DFT results

K4Pd2TeSe3 (Cm)
functional: r²SCAN
remark: doubtful
mean electronic dielectric constant ε∞: 6.204
static refractive index n(0) averaged over directions: 2.491